Calculated properties

CeCuOSe (P4/nmm); r²SCAN; ΔHf: -2.1 eV per atom
SrTiPt2Ga (I-4m2); PBEsol; bulk modulus B: 112 GPa
NbPtGa (F-43m), +2% strain applied along the [001] axis; r2SCAN0; calculated band-gap energy: 1.8 eV
Pb7Sn3 (C2/m); SevenNet-0 (machine-learned potential); ΔHf: 0.0 eV per atom